Computed values

| crystal | space group | case | theory | remark | result |
|---|---|---|---|---|---|
| diamond cubic Si | Fd-3m | Ir on Si's site, charge +1, no free-carrier scattering, 1e20 defects/cm³ | r²SCAN + T-matrix and Boltzmann transport | this method missed its lab check on dopants that give free carriers | thermal conductivity (lattice part, 200 K) 75.7 W m-1 K-1; thermal conductivity (lattice part, 400 K) 48.0 W m-1 K-1; thermal conductivity (lattice part, 600 K) 35.7 W m-1 K-1 |
| (101)-oriented α-cristobalite SiO2 with a single-silanol surface concentration of 4.9 × 10¹⁴ cm⁻² | - | Cl atom (in Cl3Zr; bonded to Zr; accepting an H bond from O; one of 3 alike) of the adsorbed product of the step O-SiMe3* + ZrCl4 → O-ZrCl3* + SiMe3Cl (earlier: SiMe3(NMe2) binds at O-H and loses NMe2 as HNMe2), θ = 0.61 nm⁻² | HSE06 ΔSCF on r²SCAN+rVV10 geometries | not checked against measurements; the product may have lower forms | Cl 2p3/2 core-level shift with respect to Zr-bound Cl in gaseous ZrCl4 -1.24 eV |